crystal & case & method & remark & result \\
\hline
the reaction BH3* → BH2* + H* on Mo(110) precovered with 23.2 B per nm² & 1.12 nm² cell & harmonic transition-state theory on r²SCAN+rVV10//rev-vdW-DF2 & the same calculation in rev-vdW-DF2 missed its lab check on clean surfaces' barriers & log10 of the rate constant of the forward reaction in s⁻¹ at 200 °C 12.3; log10 of the rate constant of the forward reaction in s⁻¹ at 300 °C 12.5; log10 of the rate constant of the forward reaction in s⁻¹ at 400 °C 12.6; log10 of the reaction probability per incident gas molecule at 300 °C 0.0 \\
the reaction CHOH* → HCO* + H* on Co/Si-terminated CoSi2(110) & - & harmonic transition-state theory on RPBE//rev-vdW-DF2 & - & log10 of the rate constant of the forward reaction in s⁻¹ at 200 °C 5.9; log10 of the rate constant of the forward reaction in s⁻¹ at 300 °C 7.0; log10 of the rate constant of the forward reaction in s⁻¹ at 400 °C 7.8; log10 of the backward rate constant in site⁻¹ s⁻¹ at 300 °C and unit coverages 4.6 \\